According to HSE06, an O vacancy with 2 added Cl near the a-SiO2/a-InGaZnO4 interface (model 2) (1.2 Å into the a-InGaZnO4 from interface 1) (remark: one site in one model; shallow levels aren't counted; includes a wider rearrangement of the stack) has a stable charge with the Fermi level at the VBM of amorphous InGaZnO4 of 2 e and a stable charge with the Fermi level at the CBM of amorphous InGaZnO4 of 0.00 e.